Calculations on Si(110):H (one H atop each top-layer Si atom) at an added H coverage of 6.4 per nm² (1.25 nm² cell) with r²SCAN+rVV10 (remark: a rebuilt layer, which a real surface needn't reach; this method missed its lab check on level shifts) yield a shift of the vacuum level from the unmodified surface (against the potential deep in the slab) of 0.03 eV.
Calculations on a rearranged form of amorphous HfO2 with F, after adsorbing 0.8 HF per nm² (1.20 nm² cell) with HSE06//r²SCAN+rVV10 (remark: one patch of a glass that a learned potential made) yield a shift of the vacuum level from the unmodified surface (against the potential deep in the slab) of -0.26 eV.
With RPBE//r²SCAN+rVV10, we obtain for the HF/wz-ZnO(10-10) adsorption system (0.7 molecules nm⁻², initially bare surface) (1.34 nm² cell) a shift of the vacuum level from the unmodified surface (against the potential deep in the slab) of 0.05 eV.
Calculations on a reconstruction of the clean β-phase Ga2O3 (010) face, after HF adsorption (5.1 molecules nm⁻²) (1.37 nm² cell) with RPBE//r²SCAN+rVV10 (remark: a rebuilt layer, which a real surface needn't reach) yield a shift of the vacuum level from the unmodified surface (against the potential deep in the slab) of -0.06 eV.
Calculations on OH/4H-SiC(0001) (one adsorbate on each top Si) after OH → Cl substitution at 1.0 nm⁻² (0.98 nm² cell) with rev-vdW-DF2//r²SCAN+rVV10 (remark: on the hexagonally stacked one of this polytype's two terraces; r2SCAN+rVV10 missed its lab check on level shifts; the starting surface has a lower form) yield a shift of the vacuum level from the unmodified surface (against the potential deep in the slab) of 0.15 eV.
Calculations on a hydroxyl-terminated MgO(111) slab (13.1 bridging OH/nm²) that has adsorbed 1.1 HF/nm² (0.92 nm² cell) with r²SCAN+rVV10 (remark: a rebuilt layer, which a real surface needn't reach) yield a shift of the vacuum level from the unmodified surface (against the potential deep in the slab) of 0.46 eV.
With r²SCAN+rVV10, we obtain for Si0.5Ge0.5(100)-(2×1), with one H on each dimer atom, after replacing 3.3 H per nm² by Br (1.23 nm² cell) (remark: one random arrangement of the alloy; this method missed its lab check on level shifts) a shift of the vacuum level from the unmodified surface (against the potential deep in the slab) of 0.59 eV.
With r²SCAN+rVV10, we obtain for β-Si3N4(0001) with 6.0 NH2 per nm² and 6.0 NH per nm², after exchanging 2.0 NH2 per nm² for Br (1.50 nm² cell) a shift of the vacuum level from the unmodified surface (against the potential deep in the slab) of 0.95 eV.